DFT results

[GGA-PBEsol] monoclinic ZnTeO4 (P2/c, No. 13) (remark: doubtful: it includes the strain energy of another functional's geometry): ΔHf = -0.9 eV atom⁻¹
[GGA-PBEsol] rhombohedral In4GaP3As2 (R3m, No. 160), biaxially strained by -1.2% in the (0001) plane: E_strained − E_unstrained = 3.256 meV per atom, direction-averaged in-plane stress σip (positive for tension) = -1.656 GPa
[PET-MAD-S 1.6 (machine-learned potential)] Cd2SeTe (P-4m2), +3% biaxial strain in the (001) plane, other dimensions held (remark: without LO-TO splitting): highest Γ-point phonon frequency = 141 cm^-1
[GGA-PBE] rhombohedral Ni4AgCuSn2 (R-3m, No. 166), uniaxially strained by +0.8% along [1-100]: near-Fermi-level density of states (DOS, window half-width ≈ 0.2 eV) = 0.563 states/eV per atom, E_strained − E_unstrained = 0.166 meV per atom, uniaxial stress σ (positive in tension) = 0.354 GPa